Computed values

We ran LDA on NbTiC2 (No. 166) and found that its density of electronic states g(E) within roughly 0.2 eV on either side of the Fermi level is 0.307 states/eV per atom and its mean magnitude of the group velocity on the Fermi surface is 6.231 10⁵ m/s. When AgK2CsO2 (No. 139) is calculated with HSE12s, the mean atomic volume is 24 Å³/atom. We ran optB88-vdW on RuGe2 (No. 12) (at 10 GPa) and found that its computed bandgap energy is 0.0 eV. When CaGe4O9 (No. 5) (biaxial ε∥ = +1%, (010) plane) is calculated with PBEsol, the energy difference ΔE with respect to the unstrained lattice is 1.476 meV per atom and the average in-plane stress (tensile positive) is 1.929 GPa. We ran r²SCAN on BePb4SSe4 (R3m) and found that its formation energy from the elements is -0.5 eV per atom. We ran rVV10 on SnHf2Se4Te2 (No. 156) and found that its formation energy from the elements is -0.8 eV per atom. When RbAgS (P63/mmc) is calculated with HSE06, the formation energy from the elements is -0.7 eV per atom. When Li2AlIrO4 (P2/m) (-1% biaxial strain in the (100) plane) is calculated with MACE-MPA-0 (machine-learned potential), the mean atomic volume is 9 Å³/atom. We ran r²SCAN on LaLu3Se4F4 (Imm2) (on the lattice of LaLu3S4F4) and found that its wavenumber of the lowest-lying optical phonon at the Brillouin zone centre (negative if imaginary) is 77.45 cm^-1, its mean electronic dielectric constant ε∞ is 6.167 and its long-wavelength index of refraction (isotropic average) is 2.483. When Be5STe4 (No. 160) (biaxial ε∥ = +1%, (10-10) plane) is calculated with HSE06 (remark: without LO-TO splitting), the highest-frequency Γ mode without LO–TO splitting is 586 cm^-1. When NiRhNb (No. 194) is calculated with LDA, the mean atomic volume is 13 Å³/atom. When Li2KCsSe2 (No. 99) is calculated with r²SCAN, the formation energy from the elements is -1.4 eV per atom.